First-principles data

When the band of the Si-H stretch of SiH bonded to three Si (one mode per cell) at the reacting site after the step Ge2H6(g) → Ge2H5* + H* (at two bonded surface atoms (bare Si and bare Si)) on Si(110) slab with H atoms on the remaining surface sites (slab model with a cell area of 1.3 nm²) is calculated with PBEsol (remark: not checked against measurements; the product may have lower forms; rough, from few k-points), the integrated IR absorption intensity per cell, summed over both in-plane polarisations is 57 km/mol. We ran r2SCAN+rVV10 on the band of the symmetric C-H stretch of CH3 bonded to Si (5 modes per cell) at the reacting site after the step O-H* + SiMe3(NMe2) → O-SiMe3* + HNMe2 on (101) face of α-cristobalite SiO2 bearing 2.4 –OSi(CH3)3 and 2.4 –OH groups per square nanometer (slab model with a cell area of 1.6 nm²) (remark: not checked against measurements; one of several forms of this termination; the product may have lower forms) and found that its integrated IR absorption intensity per cell, polarised along the surface normal is 7.1 km/mol. When the band of the N-H stretch of weakly hydrogen-bonded NH bonded to two Si (one mode per cell) at the reacting site after the step N-HfCl3* + N2H4 → N-HfCl2(NHNH2)* + HCl (earlier: HfCl4 binds at N-H and loses Cl as HCl) on (0001) face of beta-Si3N4 carrying 6.0 NH2 sites and 6.0 NH sites per nm² (slab model with a cell area of 1.5 nm²) is calculated with rev-vdW-DF2 (remark: not checked against measurements; the product may have lower forms), the integrated IR absorption intensity per cell, polarised along the surface normal is 16 km/mol. We ran PBEsol on the band of the symmetric Al-C stretch of CH3 bonded to Al (mixed with the rock of CH3 bonded to Al; one mode per cell) at the reacting site after the step O-H* + AlMe3 → O-AlMe2* + CH4 on amorphous InGaZnO4 with 6.9 OH per nm² (1.2 nm² cell) (remark: not checked against measurements; one small patch, and a learned potential made the glass; the product may have lower forms) and found that its integrated IR absorption intensity per cell, polarised along the surface normal is 0.1 km/mol.